DFT results

rev-vdW-DF2 run on clean wurtzite ZnO(10-10) slab, ordered monolayer of the phosphonic acid C12H11O3P (R-PO(OH)2 → RPO3H* + H*, R = biphenyl-4-yl, H* on a surface anion), molecular coverage 2.98 nm⁻², 1 per periodic cell (remark: this kind of calculation missed its lab check) finished: height of the monolayer's topmost atom above that of the uncoated surface, excluding hydrogen atoms = 9.2 angstrom
ωB97X-D3(BJ) run on activated complex in the gas-phase protolytic reaction between TaClI4 and HCl that yields TaCl2I3 and HI, on the singlet surface finished: length of the forming H–I bond = 1.82 angstrom, Mayer bond order of the forming H-I bond = 0.56
LAK on r2SCAN geometries run on amorphous GaZnO_x (Ga/Zn = 5/1), Zn atom (bonded to 5 O; to 4 O without the defect; 2.58 Å from the defect) at an O vacancy holding two H (charge +2; as one H on metal and a hydroxyl; the missing O was bonded to 3 Ga; nearest metals Ga at 1.8 Å, Ga at 1.8 Å, Ga at 2.5 Å, Ga at 3.3 Å and Ga at 3.4 Å) (remark: such values missed their lab check; a learned potential made the glass) finished: ⁶⁷Zn C_Q = -28.4 MHz
RPBE//r2SCAN+rVV10 run on surface-chlorinated rutile-type TiO2(110) with Cl areal densities of 2.6 nm⁻² (terminal) and 2.6 nm⁻² (bridging), etch step *TiCl2 + *O + HF(g) + H2O(g) → *TiCl2-F + *O-H + H2O(g), where F is shared with Ti (HF splitting its H-F bond over TiCl2 and O, with H2O as the proton's relay), initial bond lengths of one Ti at the site: Ti–O 1.83, 1.84, 1.96, 2.01 Å and Ti–Cl 2.47, 2.50 Å, 1.15 nm² cell (remark: not checked against measurements; a barrierless path may exist; a higher saddle may lie on the way; includes the strain of a crowded layer; other bonds change too; sensitive to the slab's thickness; the barrier may be largely the molecule's release from another site; the saddle covers only a later part of the step) finished: overall barrier including desorption (largest rise from any state to a later one) = 0.88 eV